Calculated properties

Formula & Functional & Stark difference dipole [D] \\
\hline
C_B(-2,0) C_B(0,0) C_B(0,1) C_N(-1,-1) C_N(0,-1) C_N(0,0) defect in hBN & r2SCAN Berry phase and orbital centroids & 20.8 \\